Calculated properties

Crystal; Space group; Case; Method; Remark; Result
orthorhombic IrSi; #62; solute W atoms, rich limits from the elemental reference phases or the onset of spontaneous vacancy formation, neglecting secondary compound phases; r2SCAN; "this method missed its lab check; this route is in doubt"; "Q (V_Ir mechanism, equilibrium, Ir-rich, from the most stable site) 5.59 eV; equilibrium activation energy Q for diffusion via Ir vacancies in the Si-rich limit, measured from its lowest-energy site 3.32 eV"
tetragonal IrO₂; #136; solute V atoms, rich limits from the elemental reference phases or the onset of spontaneous vacancy formation, neglecting secondary compound phases; PBEsol on r2SCAN geometries; the same calculation in r2SCAN missed its lab check; "Q (V_Ir mechanism, equilibrium, Ir-rich, from the most stable site) 6.92 eV; equilibrium activation energy Q for diffusion via Ir vacancies in the O-rich limit, measured from its lowest-energy site 4.27 eV"